According to DFT-PBEsol, Ba3SiGe2O9 (R-3m) has a volume per atom of 12.6 Å³ per atom.

According to rev-vdW-DF2, the (100) surface of tin monosulfide (SnS) (I4/m, #87) (16.6 Å slab) (remark: doubtful: it includes the strain energy of another functional's geometry) has a surface energy γ of 0.16 J/m^2.

At the MACE-MPA-0 (machine-learned potential) level, Cs2K2Ta3BiO12 (Fmmm) shows an E_f of -2.29 eV per atom.

At the DFT-PBEsol level, cobalt monogermanide (CoGe) (Pnma, #62) shows an E_f of -0.28 eV per atom.

At the DFT-HSE06 level, Bi substituting for Sn in HfCuSn (I4/mmm) (1 in 10) shows a substitutional energy of 0.60 eV.

At the PET-OMat-S (machine-learned potential) level, a neutral Ga-on-In antisite (site 1 of 2) in Sc3In3Ga2N8 (C2/m) (48-atom cell, from the pure elements) shows an energy of formation of -0.72 eV.

At the EV93 level, the (110) surface of TiAuAl (F-43m) (6.4 Å film) (remark: doubtful) shows a vacuum work function of 3.71 eV.

At the DFT-r2SCAN level, Ca5In4Zn(110) (P4/mmm, #123) (5.3 Å slab) (remark: doubtful: the cells may differ in a second way, such as a distortion that only some of them made, so their differences needn't come from the stated change) shows a vacuum work function of 2.98 eV.

According to DFT-r2SCAN, AgDyTe2 (P-42_1m, #113) has a mean density of states in a window of roughly ±0.2 eV centred on EF of 0.758 states/eV per atom, a spin polarization near EF of -72.68 % and a maximum atom-resolved spin moment of 4.809 Bohr magnetons.

According to HISS, CmCl3 (P63/m) has a theoretical bandgap of 6.06 eV.

At the DFT-HSE06 level, Sb substituting for P in H6PNO4 (I-42d) (1 in 4) shows a theoretical largest gap near EF of 5.463 eV and a theoretical E_gap (HOMO-LUMO) of 5.463 eV. When undoped H6PNO4 (I-42d) is measured, the optical gap is 6.8 eV (approximate one-photon absorption edge).

According to DFT-r2SCAN, a neutral Sb-on-Au antisite in La2AuSb4 (P-4m2) (28-atom cell) has a mean outward displacement of first-shell atoms from the defect site of 0.155 Å and a displacement d_max of the most displaced host atom of 0.255 Å.

According to DFT (LDA), Mn3Ni(10-10) (P6_3/mmc, #194) (8.5 Å slab) has a vacuum work function of 4.76 eV.

According to DFT-PBEsol, BiS4SbSc2 (C2, #5) has an E_f of -1.25 eV per atom.

According to DFT (LDA), BaGeIn(11-20) (P3m1, #156) (11.4 Å slab) (remark: doubtful: it includes the strain energy of another functional's geometry) has a surface energy γ of 0.81 J/m^2.

At the DFT-r2SCAN level, Al5La3Ni (P-62m, #189) shows a cell parameter a of 7.243 Å and a lattice parameter c of 4.540 Å.

According to rev-vdW-DF2, a neutral Se vacancy (VSe) (site 2 of 2) in HSe2Ta (R3m, #160) (supercell size: 28 atoms, reference: pure elements) has an energy of formation of 2.64 eV.

According to DFT-r2SCAN, neutral antisite Al on the Ge sublattice (AlGe) (site 2 of 2) in AlFe2Ge (Pm-3m, #221) (supercell size: 32 atoms, reference: pure elements) has an energy of formation of -1.05 eV.

At the DFT-r2SCAN level, Ti substituting for Cu in stannite Cu2ZnGeSe4 (I-42m) (1 in 8) shows a cell parameter a of 5.631 Å, a lattice parameter c of 11.30 Å, an avg. dopant–NN distance (4 neighbors) of 2.514 Å and a relative change in volume per atom of 2.757 %.

At the DFT-PBEsol level, CrN6Ti5(010) (C2/m, #12) (4.4 Å slab) (remark: not the ground state) shows a mean NN distance of 2.033 Å, a slab thickness d between the centres of the outermost atoms of 2.927 Å and a shortest interatomic distance d_min of 1.991 Å.

According to DFT-r2SCAN, a neutral Sr vacancy in SrMg2Ag9 (R-3m) (48-atom cell) has a mean outward displacement of first-shell atoms from the defect site of -0.046 Å and a displacement d_max of the most displaced host atom of 0.215 Å.

At the HSE06+D3(BJ) level, an ultrathin sheet of NpO5Se (P2_1/m, #11) (2L) shows a maximum atom-resolved spin moment of 0.809 Bohr magnetons.

According to DFT-PBEsol, a Ru-on-Co substitution (RuCo) in AlCo4Fe3 (P4/mmm, #123) (1-in-16 replacement) (remark: doubtful) has a M_tot per cell of 55.19 Bohr magnetons.

At the r²SCAN+D3(BJ)-ATM level, Ca2In2NSr2(110) (I4_1/amd, #141) (9.1 Å slab) (remark: doubtful: it includes the strain energy of another functional's geometry) shows a surface energy γ of 0.89 J/m^2.